First-principles data

1. Y4SbS3 (space group I4/mmm, #139): PET-MAD-S 1.6 (machine-learned potential) lowest q = 0 optical phonon frequency ν_opt (minus sign if imaginary) 58.12 cm-1
2. AuK2Cs3Sb2 (space group R-3m, #166), +1.2% isotropic strain within the (0001) plane: DFT (r2SCAN) lowest q = 0 optical phonon frequency ν_opt (minus sign if imaginary) 32.92 cm-1, relative permittivity εr (electronic contribution, averaged over directions) 6.237, static refractive index n(0) averaged over directions 2.497
3. Fe3Ni2 (space group Immm, #71): hybrid DFT (HSE06) (remark: doubtful: it relaxed to a cell whose proportions differ from the given one's by over 8%) lowest q = 0 optical phonon frequency ν_opt (minus sign if imaginary) 116.9 cm-1
4. OsFrF6 (space group R-3m, #166), -1% isotropic strain within the (10-10) plane: DFT (r2SCAN) lowest q = 0 optical phonon frequency ν_opt (minus sign if imaginary) -37.06 cm-1
5. ordered Ta3Te1.5S0.5 (space group Amm2, #38), -2% [010] uniaxial strain: r²SCAN+D3(BJ) lowest q = 0 optical phonon frequency ν_opt (minus sign if imaginary) 32.30 cm-1
6. La4Ba3O9 (space group R32, #155): DFT (r2SCAN) lowest q = 0 optical phonon frequency ν_opt (minus sign if imaginary) -31.53 cm-1, relative permittivity εr (electronic contribution, averaged over directions) 3.971, static refractive index n(0) averaged over directions 1.993, ne − no -0.014
7. AlInPAs (space group P3m1, #156), under 3 GPa pressure: DFT-PBEsol lowest q = 0 optical phonon frequency ν_opt (minus sign if imaginary) 51.97 cm-1, isotropic average of the lattice thermal conductivity tensor at room temperature 26.24 W/(m K), κ_lat ⊥ c at room temperature 27.15 W/(m K), c-axis lattice thermal conductivity at room temperature 24.43 W/(m K), mean κ_lat of the monoisotopic crystal at room temperature 26.31 W/(m K)
8. Ba4N2BrI (space group R-3m, #166): DFT-PBEsol lowest q = 0 optical phonon frequency ν_opt (minus sign if imaginary) 27.40 cm-1